PBE0-D3(BJ)/SMD//B3LYP-D4 with 12 explicit outer waters run on proton dissociation step [MoF(H2O)5]^2+ <=> [MoF(OH)(H2O)4]^+ + H^+ in water (remark: the same calculation in ωB97M-V/SMD missed its lab check; the method's mean absolute error on like measurements is 2.2 log units) finished: dissociation constant (pKa, 25 °C) = 5.0
ωB97M-V/C-PCM//B3LYP-D4 with no outer waters and a literature proton hydration energy run on acid dissociation [Cu(NH3)(H2O)2]⁺(aq) ⇌ [Cu(NH3)(OH)](aq) + H2O + H⁺(aq) (remark: the same calculation in ωB97M-V/SMD missed its lab check) finished: dissociation constant (pKa, 25 °C) = 7.0
ωB97M-V/C-PCM//B3LYP-D4 with no outer waters and a literature proton hydration energy run on reaction [NbOF(OH)2(H2O)2](aq) ⇌ [NbOF(OH)3(H2O)]⁻(aq) + H⁺(aq) (remark: the same calculation in ωB97M-V/SMD missed its lab check) finished: dissociation constant (pKa, 25 °C) = 4.8
PBE0-D3(BJ)/SMD//B3LYP-D4 with no outer waters and a literature proton hydration energy run on proton dissociation step [RuF(OH)(H2O)4]^2+ <=> [RuF(OH)2(H2O)3]^+ + H^+ in water (remark: the same calculation in ωB97M-V/SMD missed its lab check; the method's mean absolute error on like measurements is 4.1 log units) finished: dissociation constant (pKa, 25 °C) = -7.4
PBE0-D3(BJ)/SMD//B3LYP-D4 with no outer waters and a literature proton hydration energy run on proton dissociation step [Ru(NH3)2(H2O)4]^2+ <=> [Ru(NH3)2(OH)(H2O)3]^+ + H^+ in water (remark: the same calculation in ωB97M-V/SMD missed its lab check; the method's mean absolute error on like measurements is 4.1 log units) finished: dissociation constant (pKa, 25 °C) = 12.8
PBE0-D3(BJ)/SMD//B3LYP-D4 with 12 explicit outer waters run on acid dissociation [Co(C4H5O6)(H2O)4]⁺(aq) ⇌ [Co(C4H4O6)(H2O)3](aq) + H2O + H⁺(aq), ligand, in any protonation state: L-tartrate (remark: the same calculation in ωB97M-V/SMD missed its lab check; the method's mean absolute error on like measurements is 2.2 log units) finished: dissociation constant (pKa, 25 °C) = 0.5
r2SCAN-D4/SMD//B3LYP-D4 with 12 explicit outer waters run on [Co(C3H4N2)(H2O)5]3+ = [Co(C3H3N2)(H2O)5]2+ + H+ (aqueous), ligand, in any protonation state: imidazole (remark: the same calculation in ωB97M-V/SMD missed its lab check; the method's mean absolute error on like measurements is 2.6 log units; a ligand is largely a radical, so the oxidation state is only formal; a species may have a lower form) finished: dissociation constant (pKa, 25 °C) = -3.6
ωB97M-V/SMD//B3LYP-D4 with 12 explicit outer waters plus a DLPNO-CCSD(T) correction found without them run on acid dissociation [TaF4(OH)2]⁻ ⇌ [TaOF4(OH)]²⁻ + H⁺ in aqueous solution (remark: the same calculation in ωB97M-V/SMD missed its lab check; the method's mean absolute error on like measurements is 1.9 log units) finished: dissociation constant (pKa, 25 °C) = 2.8